Compound  Case  Method  Remark  net Ni GPC at 400 °C [atoms/nm²]
thermal, non-plasma ALD of nickel films on Ni(111) from Ni(dmap)2 and H$_2$ in sequence  doses: 10 Pa for 2 s then 100 Pa for 10 s, with 5 s purges, dmap: 1-dimethylamino-2-propoxide  a mean-field microkinetic model on optB88-vdW//rev-vdW-DF2 (worse than guessing on published processes)  this model missed its lab check; the model has no sink for the precursor's carbon, so any that stays limits growth; unlimited, CVD-like growth from an endless supply of gas, with solid C favoured  64